wurtzite-phase ZnO(0001) hydroxylated to a coverage of 5.6 bridge-bonded OH per nm², MoCl5 adsorbed, 1.08 nm² supercell by transition-state theory on ωB97M-V//r2SCAN+rVV10 (remark: not checked against measurements; includes a rearrangement of the surface; the polar slab has an unscreened field) => Arrhenius activation energy of molecular desorption (250 °C) 4.88 eV, log10 of the rate constant of molecular desorption in s⁻¹ (150 °C) -40.2, log10 of the rate constant of molecular desorption in s⁻¹ (250 °C) -29.1, log10 of the rate constant of molecular desorption in s⁻¹ (350 °C) -21.5, log10 of the rate constant of molecular desorption in s⁻¹ (450 °C) -16.1
bare ruthenium(10-10), reaction Ru(EtCp)2 → C14H17Ru* + H* (by C-H scission; Ru(EtCp)2 = bis(ethylcyclopentadienyl)ruthenium) at a full inhibitor layer of (dimethylamino)trimethylsilane (bound by SiMe3(NMe2) → SiC5H14N* + ½ H2; 2.2 per nm²), less one molecule per cell,, surface cell area 0.92 nm², p = 10 Pa by transition-state theory on optB88-vdW//r2SCAN+rVV10 (remark: not checked against measurements; its electronic state is in doubt; r2SCAN+rVV10's magnetism here may be an artefact; with estimated vibrations) => log10 of the reverse rate constant in s⁻¹ (250 °C) 4.1, log10 of the reaction probability per collision (250 °C) 0.0
wurtzite CoO(0001) with 5.7 bridging OH per nm² (a model of cobalt's native oxide), reaction C3H9OSi* + H2O → C3H10OSi + OH* at a full inhibitor layer of (dimethylamino)trimethylsilane (bound by SiMe3(NMe2) + H* → SiC3H9* + C2H7N; 2.8 per nm²), 1.40 nm² cell by HSE06-D3(BJ)//r2SCAN+rVV10 (remark: r2SCAN+rVV10 missed its lab check on layers' densities and losses; a higher saddle may lie on the way; includes a rearrangement of the surface; the saddle may be that of another motion; the top comes before the co-reactant splits) => activation barrier (from the adsorbed state) 0.81 eV
Si<sub>0.5</sub>Ge<sub>0.5</sub>(100) whose mixed Si-Ge dimers bear OH on Si and H on Ge, on alternating sides of the row, reaction O-H* + HfCl4 → O-HfCl3* + HCl at a full inhibitor layer of (dimethylamino)trimethylsilane (bound by SiMe3(NMe2) + H* → SiC3H9* + C2H7N; 3.3 per nm²), less one molecule per cell,, surface cell area 1.22 nm², p = 10 Pa by transition-state theory on HSE06-D3(BJ)//r2SCAN+rVV10 (remark: not checked against measurements; one random arrangement of the alloy; with estimated vibrations) => log10 of the net rate per site in s⁻¹, ignoring competing reactions (150 °C) 2.8, log10 of the net rate per site in s⁻¹, ignoring competing reactions (250 °C) 3.1, log10 of the net rate per site in s⁻¹, ignoring competing reactions (350 °C) 2.5
bare W(110), reaction [C6H5O]* + HfCl4 → Cl* + [C6H5O]HfCl3* at a full inhibitor layer of phenol (bound by phenol → C6H5O* + ½ H2; 2.7 per nm²), 1.48 nm² cell, gas at 10 Pa by transition-state theory on r2SCAN+rVV10 (remark: not checked against measurements; from a constrained structure, not a true saddle; the product can fall back, so it assumes a further step that takes 1 s; the top may be a constrained point on the way into the layer; with estimated vibrations) => log10 of the net rate per site in s⁻¹, ignoring competing reactions (150 °C) 3.2, log10 of the net rate per site in s⁻¹, ignoring competing reactions (250 °C) -0.1, log10 of the net rate per site in s⁻¹, ignoring competing reactions (350 °C) -2.3
α-cristobalite SiO<sub>2</sub>(101) surface with 4.9 NH<sub>2</sub> groups per nm², reaction Mo(CO)6 → Mo(CO)5* + CO, surface cell area 1.63 nm², p = 10 Pa by transition-state theory on HSE06-D3(BJ)//r2SCAN+rVV10 (remark: r2SCAN+rVV10 missed its lab check on sticking probabilities; the slab has a lower form; the surface is metastable, as it has a lower form) => Arrhenius activation energy of the reaction from the adsorbed state (250 °C) 1.12 eV, log10 of the rate constant of the reaction from the adsorbed state in s⁻¹ (250 °C) 1.9, log10 of the reverse rate constant in s⁻¹ (250 °C) 5.6, log10 of the reaction probability per collision (250 °C) -10.4
amorphous HfO<sub>2</sub> with 6.7 OH per nm² after the reaction O-H* + CoCp2 → O-Co(C<sub>5</sub>H<sub>5</sub>)* + CpH, H2 adsorbed, 1.19 nm² supercell by ωB97M-V//r2SCAN+rVV10 (remark: not checked against measurements; one patch of a glass that a learned potential made; the precursor's own reaction is doubtful; the reference surface relaxed to a lower form) => molecular adsorption energy (negative if bound) -0.08 eV
bare molybdenum(110), H2 adsorbed on a full inhibitor layer of trimethylamine (bound by NMe3 → C3H8N* + ½ H2; 3.3 per nm²), surface cell area 1.54 nm², p = 10 Pa by transition-state theory on r2SCAN+rVV10 (remark: this method missed its lab check on layers' densities and losses) => log10 of the equilibrium fractional coverage by the intact molecule, ignoring reactions (250 °C) -7.6